Simulation summary

According to DFT-PBEsol, a (100)-oriented BaMoFeP2 surface [I-4m2] (7.7-Å-thick slab) has a near-Fermi-level density of states (DOS, window half-width ≈ 0.2 eV) of 0.762 states/eV per atom, a spin polarisation of the electronic states near the Fermi level of -2.60 % and a largest single-site spin moment (m_max) of 1.940 μ_B.
At the hybrid DFT (HSE06) level, a substitutional selenium impurity at the chlorine site in SrH12O6Cl2 [P321] (1/4 substitution) shows a substitutional energy of 2.96 eV.
At the DFT-PBEsol level, As substituting for Sn (5-fold site) in Ba3Au8Sn3 [P-1] (1 in 6) shows a near-Fermi-level density of states (DOS, window half-width ≈ 0.4 eV) of 0.402 states/eV per atom.
At the HISS+SOC level, a (100)-oriented In2AlAs2Sb surface [I-4m2] (8.6-Å-thick slab) shows a conduction band minimum below the vacuum level of 3.78 eV.